First-principles data

GGA-PBE predicts that Sc₂TlPAs₂ (P6̄m2, no. 187) has a theoretical E_g of 0.00 eV.